First-principles data

OH-terminated amorphous HfO$_2$ (6.7 OH nm⁻²), reaction O-Zr(C5H5)(NMe2)2* + H2O → O-Zr(C5H5)(NMe2)(OH)* + HNMe2 (co-reactant's ligand exchange; following O-H* + ZrCp(NMe2)3 → O-Zr(C5H5)(NMe2)2* + HNMe2; the grafted Zr is bonded to one O and one OH of the surface), computational cell spanning 1.19 nm^2 | r²SCAN+rVV10 (remark: one patch of a glass that a learned potential made) | μ$_{after}$ − μ$_{before}$ for the surface in this step (per cell, outward component, without any gaseous product) 0.04 e Å
OH-terminated α-cristobalite SiO$_2$(101) with 4.9 single Si-OH groups per nm², band of the bend of CH bonded to two C and Ru (mixed with the C-C stretch of CH bonded to two C and Ru; the 4th highest in wavenumber of 6 such; 2 modes per cell) at the reacting site after the step O-H* + RuCpEt(CO)2 → O-Ru(C5H5)(CO)2* + C2H6, slab model with a cell area of 1.6 nm² | r²SCAN+rVV10 (remark: such values missed their lab check in r2SCAN+rVV10; the product may have lower forms) | intensity-weighted band center in the harmonic approximation 1027 cm-1 | harmonic frequency ω of the deuterated analog (D for H) 786 cm-1
bare Ir(111) surface, band of the rock of CH3 bonded to N (the 2nd highest in wavenumber of 3 such; one mode per cell) at the reacting site before the step NMe2* + H* → HNMe2 (earlier: HNMe2 dissociates at a bond to H), slab model with a cell area of 1.0 nm² | PBEsol (remark: not checked against measurements) | integrated IR absorption intensity per cell, polarised along the surface normal 0.0 km/mol